MgLi2Cl4 [Imma, #74] was studied in r2SCAN, where its density equals 2.12 g/cm³, its energy above competing phases equals -3 meV/atom and its cohesive energy equals 3.55 eV/atom.

Ga8CoLu2 [P4/mmm, #123] was studied in r2SCAN, where its density equals 8.61 g/cm³, its energy above competing phases equals -2 meV/atom, its cohesive energy equals 3.74 eV/atom and its states at Fermi level equals 0.35 per eV per atom.

Within r2SCAN+rVV10, Cs3C8 [R-3m, #166] is found to have a density of 2.50 g/cm³, an energy above competing phases of 21 meV/atom, a cohesive energy of 5.87 eV/atom and a states at Fermi level of 0.41 per eV per atom.

Rb3SbTe4 [P1, #1] was studied in r2SCAN+rVV10, where its density equals 4.32 g/cm³ and its cohesive energy equals 2.69 eV/atom.

Within r2SCAN, Be2CaP2 [P-3m1, #164] is found to have a density of 2.49 g/cm³ and a cohesive energy of 4.15 eV/atom.

cesium magnesium chloride (CsMgCl3) [P63/mmc, #194] was studied in r2SCAN+rVV10, where its density equals 3.19 g/cm³, its energy above competing phases equals -26 meV/atom and its cohesive energy equals 3.66 eV/atom. In experiments on CsMgCl3 (P63/mmc), the density is 3.07 g/cm³ (hexagonal, CsNiCl3 type, single crystal, directly measured density).

Pb2SiO5 [C2/c] was studied in r2SCAN+rVV10, where its density equals 7.86 g/cm³, its energy above competing phases equals 40 meV/atom and its cohesive energy equals 5.01 eV/atom.

Al5CuZr [P4/mmm, #123] was studied in r2SCAN, where its density equals 4.14 g/cm³, its energy above competing phases equals 90 meV/atom, its cohesive energy equals 4.24 eV/atom and its states at Fermi level equals 0.47 per eV per atom.